With GGA-PBEsol, we obtain for monoclinic NaNb$_3$O$_8$ (C2/c) a computed energy band gap of 2.92 eV.
With r²SCAN-L, we obtain for trigonal GaSbNP (P3m1) a computed energy band gap of 0.00 eV.